Calculated properties

Calculations on Ar randomly substituted for Ta in tantalum (Ta) [Im$\bar{3}$m] (c = 6.0/100 per lattice site) with GGA-PBEsol (remark: many defects may have changed form on relaxing) yield a density of 16.1 g/cc and a ΔV/V$_{0}$ vs. the defect-free crystal with equal site count (uncertainty ≥ 0.5 percentage points) of 1.6 %.

With r2SCAN+rVV10, we obtain for layer-doped Pca21 HfO$_{2}$ (La cation fraction 6.25%, adjacent cation planes parallel to the ab plane filled in succession, charge compensated by vacancies on 1.56% of the O sublattice) (variable-cell relaxation to zero stress, Hf$_{30}$La$_{2}$O$_{63}$ supercell) a density of 10.234 g/cc and an effective frequency of the polar lattice vibrations of 297 cm-1.

With GGA-PBEsol, we obtain for Ta$_{60}$Ti$_{15}$N$_{25}$ in amorphous form (prepared by the melt-quenching technique) (remark: a learned potential made the glass) a density of 13.6 g/cc.

Calculations on Mo randomly substituted for Ti in titanium disilicide (TiSi$_{2}$) [Fddd] (36% of Ti sites, equivalent to 11.9 per 100 total lattice sites) with GGA-PBEsol yield a density of 4.95 g/cc and a ΔV/V$_{0}$ vs. the defect-free crystal with equal site count (uncertainty ≥ 0.5 percentage points) of -1.6 %.

With rev-vdW-DF2, we obtain for solid PbZn(hfac)4 (molecular crystal, sp. gr. P21/c, Z$_{prim}$ = 8, one ordered configuration of the disordered crystal) (remark: the crystal wasn't fully relaxed) a density of 2.464 g/cc and a unit cell dimension along the unique axis of 14.578 Å.

With GGA-PBEsol, we obtain for Ir$_{72}$Ta$_{18}$N$_{10}$ in amorphous form (prepared by the melt-quenching technique) (remark: a learned potential made the glass) a density of 19.6 g/cc.

Calculations on Mo randomly substituted for Al in copper dialuminide (CuAl$_{2}$) [I4/mcm] (4% of Al sites, equivalent to 2.9 per 100 total lattice sites) with GGA-PBEsol yield a density of 4.76 g/cc and a ΔV/V$_{0}$ vs. the defect-free crystal with equal site count (uncertainty ≥ 0.5 percentage points) of -0.8 %.